pristine (10-10)-oriented slab of wurtzite-phase ZnO, Cl atom (in ClF2; bonded to 2 F, and to O of the surface) of reacted ClF3 (split into ClF2 (on O and Zn) and F (on Zn)), adsorbed at a surface density of 0.75 × 10¹⁴ per cm² by r²SCAN+rVV10 (remark: other products may be lower) => shortest Cl–F bond 1.79 Å, longest Cl–F bond length 1.95 Å, chlorine–oxygen bond distance to the surface 1.56 Å, height z (z = 0 at the top heavy atom of the adsorbate-free surface) 1.5 Å